Calculated properties

Calculations on Ge substituting for Ga in La2Ag3GaAl4 in P-4m2 (1 in 4) with r2SCAN+SOC (remark: doubtful: it includes the strain energy of another functional's geometry) yield a substitution energy E_sub of 0.07 eV.

Calculations on B on the Sn site in cubic BaSnO3 (substituted fraction x = 1/8) with DFT-r2SCAN yield a substitution energy E_sub of 2.20 eV.

Calculations on Ba on the Ca site (site 2 of 2) in two-layer pseudowollastonite (CaSiO3) (substituted fraction x = 1/6) with DFT-r2SCAN yield a substitution energy E_sub of 0.60 eV.

Calculations on Ca on the Yb site in YbPdCu4 in F-43m (substituted fraction x = 1/4) with DFT-r2SCAN (remark: doubtful) yield a substitution energy E_sub of 0.54 eV.

With DFT-PBEsol, we obtain for Eu substituting for La in NaLaS2O8 in P-1 (1 in 4) a substitution energy E_sub of 1.97 eV.

Calculations on Sr on the In site in pyrochlore In2Ge2O7 (substituted fraction x = 1/8) with PET-OMat-S+D3(BJ) (machine-learned potential) yield a substitution energy E_sub of -2.02 eV.

Calculations on As on the Bi site in Zr6CuBi2 in P31m (substituted fraction x = 1/6) with BEEF-vdW (remark: doubtful: it includes the strain energy of another functional's geometry) yield a substitution energy E_sub of -1.44 eV.

Calculations on vanadium on the W site in MoWO6 in P4mm (substituted fraction x = 1/4) with LAK (remark: doubtful: it includes the strain energy of another functional's geometry) yield a substitution energy E_sub of 1.71 eV.

Calculations on Hg on the Ga site in Pt3GaO8 in R-3m (substituted fraction x = 1/4) with BEEF-vdW (remark: doubtful: it includes the strain energy of another functional's geometry) yield a substitution energy E_sub of 5.34 eV.

With MACE-MPA-0 (machine-learned potential), we obtain for O on the Br site in a sheet of RhTeBr (substituted fraction x = 1/12) a substitution energy E_sub of 0.62 eV.

Calculations on Zr on the Sc site (14-fold site) in Sc5Ge3 in Fmmm (substituted fraction x = 1/20) with DFT-PBEsol yield a substitution energy E_sub of 0.24 eV.

With DFT-r2SCAN, we obtain for Ni on the Zn site (5-fold site) in Sr2Au4AgZn3 in C222 (substituted fraction x = 1/9) a substitution energy E_sub of 0.87 eV.

With DFT-PBEsol, we obtain for Cu substituting for Au (6-fold site) in Ba2Pt5Au5 in Pmmm (1 in 10) a substitution energy E_sub of 0.18 eV.

Calculations on Cr on the Mn site in MnPtPd2 in P4/mmm (substituted fraction x = 1/8) with DFT-r2SCAN yield a substitution energy E_sub of 0.93 eV.

Calculations on Ge on the Sn site in MoRh6Sn in P4/mmm (substituted fraction x = 1/4) with DFT-HSE06 (remark: doubtful: it includes the strain energy of another functional's geometry) yield a substitution energy E_sub of 0.21 eV.

With BEEF-vdW, we obtain for Cl substituting for O (site 1 of 3) in CaHfGeO5 in C2/c (1 in 20) (remark: doubtful: it includes the strain energy of another functional's geometry) a substitution energy E_sub of 4.09 eV.

Calculations on Hf on the Y site (10-fold site) in Y3Pd2 in R-3 (substituted fraction x = 1/18) with DFT-HSE06 yield a substitution energy E_sub of 0.80 eV.

Calculations on Cu on the Au site in Be12Au in I4/mmm (substituted fraction x = 1/4) with SevenNet-l3i5 (machine-learned potential) yield a substitution energy E_sub of -0.07 eV.

With MACE-MPA-0 (machine-learned potential), we obtain for Ti on the Lu site (site 3 of 4) in Sr3Lu4O9 in R3 (substituted fraction x = 1/8) a substitution energy E_sub of 1.42 eV.

Calculations on Pd on the Ni site in Rb2Co2NiS4 in Fmmm (substituted fraction x = 1/4) with PET-OMat-S (machine-learned potential) yield a substitution energy E_sub of 0.07 eV.

With PET-MAD-S 1.6 (machine-learned potential), we obtain for Mo on the Si site in Ti3C2Si MAX phase (substituted fraction x = 1/8) a substitution energy E_sub of 2.04 eV.

With SevenNet-0 (machine-learned potential), we obtain for Mn substituting for Ti in TiRuPtAl in P4mm (1 in 8) a substitution energy E_sub of 1.14 eV.

Calculations on As substituting for N (next to 1 Ta and 5 Zr) in Zr5TaN6 in Pm (1 in 12) with DFT-r2SCAN yield a substitution energy E_sub of 4.88 eV.

Calculations on Br on the C site in rock-salt ZrC in Fm-3m (substituted fraction x = 1/16) with PET-MAD-S 1.6 (machine-learned potential) yield a substitution energy E_sub of 1.09 eV.